DFT (r2SCAN) gives a (103)-oriented LuGa2 surface (space group Imma) (top layer Lu, then 2 Ga) a surface energy per unit area of 1.06 J/m². DFT (r2SCAN) predicts that a (10-1)-oriented K4Na2Si6O15 surface (space group C2/c) (top layer K, then K, Na, O, O, O and Si) has a surface energy per unit area of 0.64 J/m². DFT (r2SCAN) gives the (100) surface of Zr8Pd3Zn (space group P4/mmm) (ending in half a plane of Zr4Pd2 over Zr4PdZn) a surface energy per unit area of 2.04 J/m². DFT (r2SCAN) gives a (110)-oriented ScNi surface (space group Pm-3m) (top layer ScNi, then ScNi) a surface energy per unit area of 1.45 J/m². r2SCAN+rVV10 gives the (100) surface of K2AgBi (space group Cmcm) (ending in K over AgBi) a surface energy per unit area of 0.30 J/m². DFT (r2SCAN) predicts that a (001)-oriented Ba3LaPt2O9 surface (space group C2/c) (top layer a half layer of BaO, then O) has a surface energy per unit area of 1.21 J/m². DFT (r2SCAN) gives a (100)-oriented Ag2PO3F surface (space group C2/c) (top layer O (out of OF), then P, O, F (out of OF) and Ag) a surface energy per unit area of 0.53 J/m². DFT (r2SCAN) gives a (001)-oriented Sr2P6O17 surface (space group P21) (top layer O, then PO3 (out of PO4), a half layer of P, O (out of PO4) and Sr) a surface energy per unit area of 0.76 J/m². r2SCAN+rVV10 predicts that a (010)-oriented β-TeO2 surface (top layer O, then Te, O and O) has a surface energy per unit area of 0.41 J/m². DFT (r2SCAN) predicts that the (101) surface of TaCo4Ga3 (space group I4/mmm) (ending in half a plane of Ga over Co, Ga, Co and Ta) has a surface energy per unit area of 2.17 J/m². r2SCAN+rVV10 gives a (111)-oriented rock-salt SnTe surface (top layer a half layer of Sn, then Te) a surface energy per unit area of 0.40 J/m². DFT (r2SCAN) predicts that the (100) surface of SrSi6 (space group Cmcm) (ending in SrSi6 over SrSi6) has a surface energy per unit area of 0.84 J/m². DFT (r2SCAN) predicts that a (110)-oriented chalcopyrite BeSnAs2 surface (top layer As, then BeSn) has a surface energy per unit area of 0.83 J/m². DFT (r2SCAN) predicts that a (011)-oriented NbSn2 surface (space group Fddd) (top layer Sn, then Nb, Sn, Sn and Nb) has a surface energy per unit area of 1.07 J/m². DFT (r2SCAN) predicts that a (010)-oriented CaPdSn2 surface (space group Cmcm) (top layer Ca, then 2 Sn) has a surface energy per unit area of 0.62 J/m². DFT (r2SCAN) gives a (100)-oriented SrPd2GaAl surface (space group P4/nmm) (top layer SrPd2GaAl, then SrPd2GaAl) a surface energy per unit area of 1.00 J/m².